Calculated properties

LuSc2InN4 (P2/m) by DFT-PBEsol -> average of the 6 shortest interatomic distances from the Lu site 2.324 Å